First-principles data

When orthorhombic CdGeAs2 in Amm2 is calculated with GGA-PBEsol, the V/N is 25.6 Å³/atom.